Within DFT (r2SCAN), ZrNbMoN3 (space group P-3m1) is found to have a density of electronic states g(E) within roughly 0.4 eV on either side of the Fermi level of 0.397 states/eV per atom.
Within DFT (r2SCAN), Au₂CdPd (space group F222) is found to have a density of electronic states g(E) within roughly 0.4 eV on either side of the Fermi level of 0.257 states/eV per atom, a Γ-point frequency of the computational cell's topmost phonon branch of 164.5 cm^-1 and a ΔE_mix vs. I4/mmm PdAu₃ and I4/mmm PdCd₃ of -132.6 meV atom⁻¹.